First-principles data

YBiI6 (C2); r2SCAN+rVV10; mean atomic volume 43 Å³ per atom